Calculated properties

crystal & system & functional & remark & activation barrier (from the adsorbed state) [eV] & transition-state energy (relative to the separated reactants) [eV] & reverse barrier (from the adsorbed products) [eV] & overall barrier (largest rise from any state to a later one, desorption included) [eV] \\
\hline
hydroxylated α-cristobalite SiO₂(101) (single silanols, 4.9 OH/nm²) & reaction O-Sn(NMe2)3* + H2 → O-SnH(NMe2)2* + HNMe2 (co-reactant's ligand exchange; following O-H* + Sn(NMe2)4 → O-Sn(NMe2)3* + HNMe2; the grafted Sn is bonded to one O of the surface), cell area 1.63 nm² & r²SCAN+rVV10 & this method missed its lab check on barriers & 0.74 & 0.63 & 1.30 & 0.74 \\
Ge(111) whose top-layer Ge atoms each carry one Br & etch step (*Ge)3GeBr + H2O(g) → (*Ge)3Ge(OH) + HBr(g) (H2O replacing Br), 1.25 nm² supercell & RPBE//r²SCAN+rVV10 & r2SCAN+rVV10 missed its lab check on barriers & 1.79 & 1.83 & 1.37 & 1.83 \\
(2×1) dimer reconstruction of silicon (100) bearing one chemisorbed hydrogen atom on each dimer atom & reaction Si-H* + Si3H8 → Si-SiH2(SiH3)* + SiH4 (ligand exchange on a hydrogen-ended surface), cell area 1.18 nm² & rev-vdW-DF2//r²SCAN+rVV10 & not checked against measurements & 2.14 & 1.63 & 2.25 & 2.14 \\